{"compound": "cubic OsYNaH6", "space_group": "F-43m", "method": "DFT (r2SCAN)", "volume per atom [Å3/atom]": 10}
{"compound": "orthorhombic ScSeCl", "space_group": "Pmmn", "method": "DD-RSH-CAM", "calculated minimum direct band gap [eV]": 3.049}